Calculated properties

| compound | case | theory | remark | result |
|---|---|---|---|---|
| oxygen vacancy with incorporated fluorine near the interface of amorphous SiO₂ on amorphous InGaZnO₄, model 2 | z = 3.4 Å into amorphous InGaZnO₄, with z = 0 at interface 2 | r²SCAN | one site in one model; includes a wider rearrangement of the stack; a lower structure may be missing; not checked against measurements | DFT reaction energy of passivation against F₂ molecules, E_F at mid-gap in amorphous InGaZnO₄ (negative values exothermic) -4.38 eV; reaction energy for passivating the defect with HF and liberating 1/2 H₂, Fermi level at the middle of the amorphous InGaZnO₄ band gap (exothermic negative) -1.56 eV |
| an O vacancy with added 2 F near the interface of amorphous Al2O3 on amorphous InGaZnO4 | 1.6 Å into the amorphous InGaZnO4 from interface 2 | HSE | one site in one model; includes a wider rearrangement of the stack; a lower structure may be missing; not checked against measurements | DFT reaction energy of passivation against F₂ molecules, E_F at mid-gap in amorphous InGaZnO₄ (negative values exothermic) -4.15 eV; energy of the passivation reaction with 2 HF that releases H₂ (negative = exothermic), E_F at midgap of amorphous InGaZnO₄ 1.66 eV |
| Si dangling bond (backed by three C) with added F near the interface of nitrided SiO2 on the polar faces of 4H-SiC | 0.7 Å into the 4H-SiC from interface 1, the Si face, (0001), of 4H-SiC against nitrided SiO2 | HSE | one site in one model; the site was built around H, so may be tight; a lower structure may be missing; not checked against measurements | energy change on passivation with the atomic chemical potential set by F₂ molecules and the Fermi level at the center of the 4H-SiC bandgap (negative if energy is released) -5.62 eV; passivation reaction energy (negative if exothermic) from HF, releasing 1/2 H2 (Fermi level at mid-gap of 4H-SiC) -2.72 eV |
| O vacancy with 2 added F atoms near the amorphous HfO₂/amorphous InGa₃Zn₂O₈ interface | z = 1.0 Å into amorphous HfO₂, with z = 0 at interface 1 | HISS | one site in one model; includes a wider rearrangement of the stack; a lower structure may be missing; not checked against measurements | DFT reaction energy of passivation against F₂ molecules, E_F at mid-gap in amorphous InGa₃Zn₂O₈ (negative values exothermic) -5.40 eV; energy of the passivation reaction with 2 HF that releases H₂ (negative = exothermic), E_F at midgap of amorphous InGa₃Zn₂O₈ 0.68 eV |